TM gives neutral Xeᵢ in AlPtZr [P6̄2c, hexagonal] (36-atom cell, from the pure elements) (remark: doubtful: it includes the strain energy of another functional's geometry) a defect formation enthalpy ΔH_f of 9.86 eV.

optB86b-vdW predicts that Mo7Ni [Im-3m] has an electronic DOS in a window of about ±0.4 eV centered on the Fermi energy of 0.911 states/eV per atom.

mBEEF gives Lu_Sc in Sc₂LaO₄ [I4₁/amd, tetragonal] (1 in 8) an electronic DOS in a window of about ±0.4 eV centered on the Fermi energy of 0.418 states/eV per atom.

LDA gives TiBaO₃ [C222₁, orthorhombic] a computed widest gap in the density of states around E_F of 2.013 eV and a computed energy of the lowest unoccupied state relative to the highest occupied state of 2.013 eV. In experiments on TiBaO3 (P4mm), the band gap is 3.1 eV (undoped, approximate).